We ran r2SCAN+U on BiCrHfO6 (P42nm, No. 102) and found that its electron DOS effective mass is 1.6 m₀, its 300 K effective density of conduction-band states N_C is 5e+19 cm^-3, its energy offset of the next same-spin conduction band is 0.00 eV, its effective mass (holes) is 13 m₀, its hole density-of-states effective mass is 15 m₀ and its effective density of states at the valence band edge at 300 K is 1.5e+21 cm^-3.